Calculated properties

Formula; Space group; Case; Functional; Least pitch of two waveguides at 1550 nm [nm]
clinoenstatite-type MgGeO3; -; gap: HSE06, wavelength: 1550, height: 310; MPB, on r2SCAN+U with the gap of HSE06; 3618
HgAg2SiSe4; I-42m, #121; -; MPB, on r2SCAN+rVV10 with the gap of HSE06; 1232
kesterite-type ZnAg2GeS4; -; -; MPB, on r2SCAN with the gap of HSE06; 1619
chalcopyrite BeGeAs2; -; -; MPB, on r2SCAN+rVV10 with the gap of HSE06; 1057
Mg3In2Se6; R3; -; MPB, on r2SCAN+rVV10 with the gap of HSE06; 1819
InScTe3; Cmc2_1, #36; -; MPB, on r2SCAN with the gap of HSE06; 1130
AgCuCdGeSe4; I-4; -; MPB, on r2SCAN with the gap of HSE06; 1191